r²SCAN predicts that Hf$_3$ZrIn$_2$C$_2$ in P3m1, trigonal has a minimum Hf–C interatomic distance of 2.26 Å, a minimum Zr–C interatomic distance of 2.30 Å and a minimum Hf–In interatomic distance of 3.13 Å. r²SCAN gives Ba4ZnIn3 in P4/mmm an interband part of Im ε(ω) at a photon energy of 0.5 eV of 46, an interband part of Im ε(ω) at a photon energy of 0.75 eV of 33, an interband part of Im ε(ω) at a photon energy of 1 eV of 22, an interband part of Im ε(ω) at a photon energy of 1.25 eV of 18, an interband part of Im ε(ω) at a photon energy of 1.5 eV of 21 and an interband part of Im ε(ω) at a photon energy of 2 eV of 14. r²SCAN gives Mn$_2$ZnC in P6$_3$/mmc, hexagonal an optical absorption per unit volume of a small spherical particle in water between 400 and 700 nm of 15 μm²/μm³ and an optical absorption per unit volume of a small spherical particle in water between 700 and 1350 nm of 5.5 μm²/μm³. r²SCAN predicts that La2Pd4Cu3 in Cmce has an EFG tensor eigenvalue V$_{zz}$ for La of -2.21 ×10²¹ V/m², a La-site field-gradient asymmetry parameter of 0.42, a La quadrupolar coupling magnitude of 11.0 MHz and a maximum lanthanum nuclear quadrupole resonance (NQR) frequency of 2.32 MHz. r²SCAN gives VRh$_6$Sn in P4/mmm, tetragonal a 3d-projected electron count per V site in the occupied bands of 3.7, a mean energy of the filled vanadium 3d states measured from the Fermi level of -2.36 eV, a 4d-projected electron count per Rh site in the occupied bands of 8.2, a mean energy of the filled rhodium 4d states measured from the Fermi level of -2.84 eV, a 5s-projected electron count per Sn site in the occupied bands of 1.3 and a mean energy of the filled tin 5s states measured from the Fermi level of -8.17 eV. r²SCAN predicts that Y$_6$BiP$_2$S$_3$ in C2/m, monoclinic has a ⟨q$_{Bader}$⟩(Y) of 1.77 e, a ⟨q$_{Bader}$⟩(Bi) of -1.67 e, a ⟨q$_{Bader}$⟩(P) of -2.06 e and a ⟨q$_{Bader}$⟩(S) of -1.62 e. r²SCAN+U+rVV10 predicts that CoMn$_2$O$_6$ in C2/m, monoclinic has a first-order pressure coefficient of the electronic gap of -46.3 meV/GPa, a calculated dE_g/d ln V of 2.14 eV, a calculated rate of change of the minimum vertical gap with the natural logarithm of volume of 1.23 eV, a logarithmic volume derivative of the magnetic moment of 0.16 and a bulk modulus (K) of 46.2 GPa. r²SCAN+rVV10 gives Cs$_2$WS$_4$ in Pnma, orthorhombic a B$_0$ of 17 GPa. r²SCAN+rVV10 gives Cr$_2$IrTe$_6$ in C2/m, monoclinic a 5p-projected electron count per Te site in the occupied bands of 4.2 and a mean energy of the filled tellurium 5p states measured from the Fermi level of -2.85 eV. r²SCAN+rVV10 gives Rb$_2$LiLuBr$_6$ in Fm$\bar{3}$m, cubic a mean Rb Bader volume of 30.2 Å3, a mean Li Bader volume of 3.8 Å3, a mean Lu Bader volume of 13.7 Å3 and a mean Br Bader volume of 39.0 Å3. r²SCAN predicts that Ba$_3$AgGa$_4$ in Pmmn, orthorhombic has an interband part of Im ε(ω) at a photon energy of 0.5 eV of 20, an interband part of Im ε(ω) at a photon energy of 0.75 eV of 22, an interband part of Im ε(ω) at a photon energy of 1 eV of 31, an interband part of Im ε(ω) at a photon energy of 1.25 eV of 24, an interband part of Im ε(ω) at a photon energy of 1.5 eV of 23 and an interband part of Im ε(ω) at a photon energy of 2 eV of 17. r²SCAN gives AgInGa5 in P4/mmm a calculated E$_g$ of 0.00 eV. r²SCAN predicts that KBa$_2$IrO$_4$ in I4/mmm, tetragonal has a ΔE$_{hull}$ of 18 meV atom⁻¹, an E$_{coh}$ per atom of 4.96 eV per atom, a crystal density of 6.64 g/cm³ and a SOC-corrected formation energy of -2.043 eV per atom. r²SCAN+U+rVV10 gives KPbCoCl$_5$ in C2/c, monoclinic an electron density-of-states effective mass of 12 m_e, a N$_C$ (300 K) of 1.1e+21 cm^-3, an energy difference from the first conduction band to the next with the same spin of 0.00 eV, a hole effective mass of 2.6 m_e, a hole DOS effective mass of 4.5 m_e and an effective density of states for holes at T = 300 K of 2.4e+20 cm^-3. r²SCAN predicts that Ca$_6$O$_5$F in C2/m, monoclinic has a ρλ along the worst axis of 30.0 ×10⁻¹⁶ Ω m². HSE predicts that SrMgGe in Pnma, orthorhombic has a calculated E$_g$^dir of 0.41 eV, a calculated fundamental gap including spin–orbit effects of 0.35 eV and a calculated SOC-corrected minimum direct gap of 0.35 eV. r²SCAN gives Ti4CoSb2 in I4/mcm a logarithmic volume derivative of the magnetic moment of 4.56 and a bulk modulus (K) of 93.7 GPa. r²SCAN shifted to the HSE06 gap predicts that CsPbPdF6 in Imma has a zero-frequency electronic refractive index of 1.75, a high-frequency dielectric constant of 3.05, an index of refraction n for 589 nm light of 1.83, a double refraction at long wavelengths of 0.161, an optical anisotropy Δn (589 nm) of 0.308 and a ν$_d$ of 8.1. r²SCAN predicts that BaMgSn in P4/nmm, tetragonal has a plasma frequency ω$_p$ of 1.22 eV, an rms band velocity at the Fermi level of 4.70 ×10⁵ m/s, a ρ$_0$ × λ of 167 ×10⁻¹⁶ Ω m², a lowest Drude plasma frequency of 0.68 eV, a maximum Drude plasma frequency of 1.41 eV and a ρλ product along the best axis of 131 ×10⁻¹⁶ Ω m². r²SCAN gives MgAu$_2$Ga$_2$ in P6$_3$/mmc, hexagonal a 5d-projected electron count per Au site in the occupied bands of 9.6, a mean energy of the filled gold 5d states measured from the Fermi level of -5.37 eV, a 4s-projected electron count per Ga site in the occupied bands of 1.4, a mean energy of the filled gallium 4s states measured from the Fermi level of -6.12 eV, a 4p-projected electron count per Ga site in the occupied bands of 2.3 and a mean energy of the filled gallium 4p states measured from the Fermi level of -3.47 eV. r²SCAN gives Y$_6$Pt$_2$N in P2$_1$/c, monoclinic a g(E$_F$) of 1.00 per eV per atom. r²SCAN predicts that Sr3Ga2Al3 in P63/mmc has an interband part of Im ε(ω) at a photon energy of 3 eV of 12 and an interband part of Im ε(ω) at a photon energy of 5 eV of 5.9. r²SCAN predicts that AuPb$_3$ in I$\bar{4}$2m, tetragonal has a ρλ along the worst axis of 25.7 ×10⁻¹⁶ Ω m². r²SCAN gives RbK2PtO2 in Pnnm a SOC-corrected cohesive energy of 3.30 eV per atom. r²SCAN+U+rVV10 predicts that MgMnSnCl6 in P-31c has an electron density-of-states effective mass of 2.0 m_e, a N$_C$ (300 K) of 7e+19 cm^-3, an energy difference from the first conduction band to the next with the same spin of 0.10 eV, a hole effective mass of 1.1 m_e, a hole DOS effective mass of 1.7 m_e and an effective density of states for holes at T = 300 K of 5.5e+19 cm^-3. r²SCAN gives Ba3Ag3Sn8 in C2/m a mean Ba Bader volume of 27.6 Å3, a mean Ag Bader volume of 24.8 Å3 and a mean Sn Bader volume of 30.6 Å3. r²SCAN predicts that Ti2IrZn in Cmcm has a g(E$_F$) of 0.80 per eV per atom. r²SCAN gives MgAl6O10 in Cm a hole effective mass along [100] of 1.4 m_e and a hole mass along the b-axis of 8.7 m_e. r²SCAN predicts that NaLi$_5$Cl$_6$ in C2/m, monoclinic has an EFG tensor eigenvalue V$_{zz}$ for Na of 0.082 ×10²¹ V/m², a Na-site field-gradient asymmetry parameter of 0.71, a Na quadrupolar coupling magnitude of 0.206 MHz and a maximum sodium nuclear quadrupole resonance (NQR) frequency of 0.111 MHz. r²SCAN+rVV10 gives K3Ce3HfSe8 in R-3m a mean K Bader volume of 22.0 Å3, a mean Ce Bader volume of 21.5 Å3, a mean Hf Bader volume of 13.7 Å3 and a mean Se Bader volume of 39.6 Å3. r²SCAN predicts that BaAu5In in R-3m has a minimum Au–In interatomic distance of 2.69 Å, a minimum Au–Au interatomic distance of 2.83 Å and a minimum Ba–Au interatomic distance of 3.27 Å. r²SCAN+rVV10 predicts that Ba$_3$TaAs$_3$O in Pnma, orthorhombic has an average volume per atom of 31.6 A^3/atom.